{"formula": "amorphous indium gallium zinc oxide with an atomic ratio of In:Ga:Zn = 2:1:1", "case": "Ga atom (bonded to 4 O; to 5 O without the defect; 3.07 Å from the defect) at an O vacancy holding two H (charge 0; as two H on metals; the missing O was bonded to 1 In, 2 Ga and 1 Zn; nearest metals Ga at 1.7 Å, Zn at 1.8 Å, In at 2.2 Å, Ga at 3.1 Å and In at 3.7 Å)", "xc": "r2SCAN", "remark": "not checked against measurements; a learned potential made the glass; with the core hole its sign may differ", "initial-state Ga 1s core-level binding energy shift relative to the Ga average in the defect-free film [eV]": -0.18, "initial-state chemical shift of the Ga 1s XPS binding energy from the same atom's defect-free value [eV]": -0.50}
{"formula": "amorphous indium gallium zinc oxide with an atomic ratio of In:Ga:Zn = 4:2:3", "case": "O atom (bonded to 3 In and 1 Zn; 2.51 Å from the defect) at an O vacancy holding two H (charge 0; as two H on metals; the missing O was bonded to 1 In, 1 Ga and 2 Zn; nearest metals Ga at 1.6 Å, Zn at 1.9 Å, In at 2.5 Å, Zn at 2.7 Å and Zn at 3.4 Å)", "xc": "r2SCAN", "remark": "not checked against measurements; a learned potential made the glass; with the core hole its sign may differ", "initial-state O 1s core-level binding energy shift relative to the O average in the defect-free film [eV]": 0.38, "initial-state chemical shift of the O 1s XPS binding energy from the same atom's defect-free value [eV]": -0.13}
{"formula": "SiHCl2 adsorbed on Si-terminated IrSi(011) (axes b < a < c) precovered with 4.4 PF3 per nm²", "case": "in-plane cell area 1.57 nm²", "xc": "RPBE//rev-vdW-DF2", "remark": "the same calculation in rev-vdW-DF2 missed its lab check on clean surfaces", "energy of formation from HCl(g), SiH4(g) and H2(g) [eV]": -0.11}
{"formula": "decomposition of adsorbed HfH(NH)Cl to adsorbed HfHCl and adsorbed NH on Hf/N-terminated HfN(100)", "xc": "rev-vdW-DF2", "Hf–N distance in the transition state, breaking bond [Å]": 3.12, "TS imaginary mode frequency with a frozen slab (absolute value) [cm-1]": 228, "net Bader charge of the adsorbate at the transition state [e]": -1.21, "ZPE correction to the forward barrier [eV]": -0.03}
{"formula": "hexagonal WS2 (2H, P63/mmc) with 6.25% F occupancy of the S site (2.3×10²¹ F atoms/cm³)", "case": "bulk layered host, neutral dopants in periodic supercell geometry, lattice held at undoped r2SCAN+rVV10 values, site sym. m, w/o SOC", "xc": "HSE06 on r²SCAN+rVV10 geometries", "remark": "not checked against measurements; another form is close in energy, and other methods may prefer it", "energy shift upon doping of the lowest majority-spin level of the split conduction band minimum [eV]": -0.159, "majority-spin spectral weight of the lowest CBM sublevel [%]": 31, "energy shift upon doping of the second-lowest majority-spin level of the split conduction band minimum [eV]": -0.016, "spectral weight of the second-lowest level into which the conduction band edge splits, majority spin [%]": 14, "energy shift with doping of the third-lowest level split from the conduction band edge (majority spin) [eV]": 0.125, "share of spectral weight in the third-lowest sublevel of the split CBM, majority spin [%]": 20}
{"formula": "gaseous SeMe", "case": "name: methylselenium", "xc": "binary-encounter-Bethe (BEB) theory on G0W0 levels//ωB97X-D3(BJ)", "remark": "not checked against measurements", "total ionization cross section at an incident electron energy of 10 eV [Å²]": 0.259, "total ionization cross section at an incident electron energy of 12 eV [Å²]": 0.892, "total ionization cross section at an incident electron energy of 15 eV [Å²]": 1.98, "total ionization cross section at an incident electron energy of 20 eV [Å²]": 3.83, "total ionization cross section at an incident electron energy of 30 eV [Å²]": 6.20, "total ionization cross section at an incident electron energy of 50 eV [Å²]": 7.74}
{"formula": "amorphous In-Ga mixed oxide with a molar In-to-Ga ratio of 1:1", "case": "O atom (neighbours Ga at 1.90 Å (which has 3 O), In at 2.10 Å (6 O), In at 2.17 Å (6 O); 2.13 Å from the defect) at an O vacancy (charge 0; the missing O was bonded to 1 In and 2 Ga; nearest metals Ga at 1.5 Å, Ga at 1.7 Å, In at 2.3 Å, In at 3.5 Å and In at 3.6 Å)", "xc": "r²SCAN with half a core hole", "remark": "such values missed their lab check; a learned potential made the glass", "shift in the O K-edge absorption threshold with respect to the same atom without the defect [eV]": -1.08, "O K-edge XAS centroid shift vs. the same atom in the defect-free structure [eV]": -0.42}
{"formula": "alpha-Al2O3", "sg": "R-3c", "case": "interstitial Co, charge 0, spin 1/2, about C1 symmetry, nucleus: Al with 5 O at 1.81 to 2.22 Å and 1 Co at 2.07 Å, 2.07 Å from the atom with the most spin", "xc": "DD-PBE0 on HSE06 geometries", "remark": "this charge is never the stable one", "²⁷Al CQ [MHz]": -19.1, "site spin magnetisation (Voronoi-cell integration) [electrons]": -0.110}
{"formula": "amorphous indium gallium zinc oxide with an atomic ratio of In:Ga:Zn = 5:1:6", "case": "O atom (bonded to 1 Ga and 3 Zn; 3.88 Å from the defect) at interstitial H (charge -1; as H on metal; nearest metals Zn at 1.6 Å, Zn at 1.9 Å, In at 2.0 Å, Zn at 2.2 Å and In at 3.4 Å)", "xc": "HSE06 on r²SCAN geometries", "remark": "such values missed their lab check; a learned potential made the glass; usually not the lowest form at this charge", "nuclear quadrupole coupling constant C_Q of ¹⁷O [MHz]": -4.04}
{"formula": "intermediate of the ligand exchange IrF6 + Al(N(CH3)2)3 → Ir(N(CH3)2)F5 + Al(N(CH3)2)2F in the gas phase", "case": "quartet, whose only reacting bonds are the old Al-N and the new Al-F", "xc": "ωB97M-V//ωB97X-D3(BJ)", "remark": "not checked against measurements; spin-contaminated; strong spin-orbit coupling is left out", "H − H(separated reactants) at 298 K [kJ/mol]": -468.4}
{"formula": "MgO", "sg": "Fm-3m", "case": "Ti-vacancy pair (TiMg–VO), charge +1, spin 1/2, about C2v symmetry, nucleus: O with 1 Ti at 2.01 Å and 5 Mg at 2.14 to 2.22 Å, 2.01 Å from the atom with the most spin, mean of 2 alike", "xc": "HSE06", "p-projected spin magnetization within the atom's PAW sphere [electrons]": -0.011}
{"formula": "a Si vacancy near the interface of SiO2 on 4H-SiC(11-20)", "case": "2.3 Å into the 4H-SiC from interface 1, at a site bonded to 4 C, Fermi level at the VBM of 4H-SiC, against Si", "xc": "r2SCAN", "remark": "one site in one model; not checked against measurements", "formation energy (q = -2) [eV]": 10.73, "formation energy (q = -3) [eV]": 13.43}
{"formula": "rhombohedral (R3m) InGaZnO4 in which 4% of the In is replaced by Ti ([Ti] = 4.9×10²⁰ cm⁻³)", "case": "non-SOC calculation, crystal with distinct Ga and Zn layers, ordered array of charge-neutral dopants, undoped lattice constants from r2SCAN", "xc": "r2SCAN", "remark": "not checked against measurements; one dopant per cell can't show mixed charge states", "number of free electrons donated by each dopant atom": 1}
{"formula": "monoclinic Ga2O3", "case": "C-Li pair (CO–LiGa), spin-1/2 complex with net charge +1 and nearly Cs symmetry, on the gallium and oxygen sites with 6 O and 4 Ga neighbors at mean distances of 2.00 and 2.01 Å respectively", "xc": "PBEsol on HSE06 geometries", "remark": "this charge is never the stable one", "combined contribution of all carbon atoms to the net spin magnetisation [electrons]": 0.53, "combined contribution of all gallium atoms to the net spin magnetisation [electrons]": 0.12, "combined contribution of all lithium atoms to the net spin magnetisation [electrons]": 0.05, "combined contribution of all oxygen atoms to the net spin magnetisation [electrons]": 0.30}
{"formula": "reaction 5 MoBr4(g) + 29/3 SiH3CH3(g) → Mo5Si3(s) + 20/3 SiBr3CH3(g) + 13 H2(g) + 3 CH4(g)", "xc": "optB88-vdW//rev-vdW-DF2", "remark": "this method missed its lab check, putting depositions too far uphill", "reaction energy without zero-point or thermal corrections [eV]": -14.97, "ΔG_rxn (200 °C, each gas at 1 bar) [eV]": -17.85, "ΔG_rxn (300 °C, each gas at 1 bar) [eV]": -18.40, "ΔG_rxn (400 °C, each gas at 1 bar) [eV]": -18.97}
{"formula": "B diffusion in bulk Cu", "xc": "PBEsol", "remark": "the same calculation in r2SCAN missed its lab check", "energy penalty for substitutional occupancy by B relative to its most stable state there [eV]": 0.09, "interstitial B energy relative to the most stable B site there [eV]": 0.00}